Calculated properties

[r2SCAN] VMnFeGa (F-43m, cubic), (110) surface, 8.0 Å slab (remark: doubtful): mean distance to the nearest neighbour = 2.510 Å, distance between the film's outermost nuclei = 6.695 Å, shortest distance between two atoms = 2.408 Å
[r2SCAN] Ta2MoCrN4 (P-6m2), (11-20) surface, 4.2 Å film: mean distance to the nearest neighbour = 2.037 Å, distance between the film's outermost nuclei = 2.785 Å, shortest distance between two atoms = 1.928 Å
[PBEsol] Ni4Cu (I4/m), (110) surface, 3.9 Å film: mean distance to the nearest neighbour = 2.345 Å, distance between the film's outermost nuclei = 2.857 Å, shortest distance between two atoms = 2.333 Å
[r2SCAN] Hf2TiAl3 (P63/mmc), (10-10) surface, 4.6 Å film: mean distance to the nearest neighbour = 2.717 Å, distance between the film's outermost nuclei = 3.307 Å, shortest distance between two atoms = 2.624 Å
[PBEsol] CaPtAl, (100) film, about 7 Å thick, with Ga for the outermost Al: mean distance to the nearest neighbour = 2.605 Å, height between the outermost atoms = 7.019 Å, distance from a replaced site to the nearest atom of the rest of the film = 2.425 Å
[PBEsol] Ta3Mo2Fe (P4/mmm), (110) surface, 8.9 Å film: mean distance to the nearest neighbour = 2.614 Å, distance between the film's outermost nuclei = 6.692 Å, shortest distance between two atoms = 2.447 Å
[r2SCAN] Zr2Ir (I4/mcm, tetragonal), (101) surface, 6.4 Å slab: mean distance to the nearest neighbour = 2.665 Å, distance between the film's outermost nuclei = 4.787 Å, shortest distance between two atoms = 2.625 Å
[PBEsol] Au3Sb2 (P-3m1, trigonal), (0001) surface, 8.2 Å slab: mean distance to the nearest neighbour = 2.745 Å, distance between the film's outermost nuclei = 6.647 Å, shortest distance between two atoms = 2.721 Å